First-principles data

With r2SCAN, we obtain for monoclinic Fe2Zr2Ge2C (C2/m) a field gradient Vzz (Zr) of 3.62 ×10²¹ V/m², a field gradient's asymmetry (Zr) of 0.68, a quadrupole coupling size (Zr) of 15.4 MHz, a highest NQR line (Zr) of 4.31 MHz, a field gradient Vzz (Fe) of -5.14 ×10²¹ V/m² and a field gradient's asymmetry (Fe) of 0.57.